DFT results

Crystal; Case; Method; Remark; Initial-state O 1s binding-energy shift (relative to its element's mean in the defect-free film) [eV]; Initial-state O 1s binding-energy shift (relative to the same atom without the defect) [eV]
amorphous Ga-Zn oxide (Ga:Zn = 5:1); "O atom (bonded to 3 Ga; 2.96 Å from the defect) at an O vacancy with one H 2.9 Å away (charge -1; as H on metal; the missing O was bonded to 3 Ga; the metals nearest to the vacant site are Ga at 1.6 Å, Ga at 1.6 Å, Ga at 2.1 Å, Ga at 3.4 Å and Ga at 3.4 Å)"; r2SCAN; "not checked against measurements; a learned potential made the glass; metals trap two of the electrons; without the cell's charged background, about 0.2 eV higher per unit of positive charge; with the core hole its sign may differ"; 0.11; 0.04